Calculated properties

Hf₃Pd₅In [#129]
functional: r²SCAN
crystal density: 12.41 g/cc
energy relative to competing phases: 51 meV per atom
E_coh per atom: 5.39 eV per atom
density of states at the Fermi level: 0.64 per eV per atom

(1 0 0) KTl₄In₅Se₁₀ surface [#140]
functional: r²SCAN+rVV10
E_surf: 0.3 J/m2

La₃Bi₅O₁₂ [#12]
functional: r²SCAN
calculated band gap Eg: 1.5 eV

NaSr₅Mn₆O₁₈ [#173]
functional: r²SCAN
crystal density: 5.19 g/cc
energy relative to competing phases: 38 meV per atom
E_coh per atom: 5.15 eV per atom
density of states at the Fermi level: 0.44 per eV per atom

(0 0 1) NiAg₆Al₂ surface [#139], non-spin-polarized
functional: r²SCAN
E_vac − EF: 4.2 eV

(1 1 1) MgRhIn surface [#216]
functional: GGA-PBEsol
E_surf: 0.9 J/m2

Na₂NbSbO₆ [#148]
functional: HSE
calculated smallest valence-to-conduction band separation at the same k-point: 5.06 eV

CaGeO3 [I41/a]
functional: r²SCAN
net magnetic moment μ: 0.0 Bohr magnetons per atom

Sr₅GdMg₆O₁₁N [#2]
functional: r²SCAN
remark: the magnetic order is undecided
maximum local magnetic moment: 6.82 μB
saturation magnetization: 0.26 T
energy change from FM to the most stable non-FM ordering: 0.0 meV per magnetic atom

(1 1 1̄) Li₃BiZn₂O₆ surface [#12]
functional: r²SCAN+rVV10
E_surf: 1.0 J/m2

Cs₂HfO₃ [#62]
functional: r²SCAN+rVV10
ΔHf: -2.7 eV per atom

W₂₃Sn₃Bi₃ [#99], metal: Li, role: anode
functional: r²SCAN+rVV10
V_avg (vs. Li, lower cutoff 0.05 V): 0.62 V
specific capacity for lithium down to 0.05 V: 112 mAh/g
volume expansion on discharge to 0.05 V vs. Li metal: 60 %

TaVO5 [Pnma]
functional: r²SCAN+U+rVV10
crystal density: 4.53 g/cc
energy relative to competing phases: -10 meV per atom

AgNbO₂F₂ [#65]
functional: HSE
calculated band gap Eg: 2.7 eV

Ta2Mo16H3Te24 [P-1], (010) surface
functional: r²SCAN
E_vac − EF: 5.0 eV

(0 1 0) GaAlSe₃ surface [#9]
functional: r²SCAN+rVV10
E_surf: 0.6 J/m2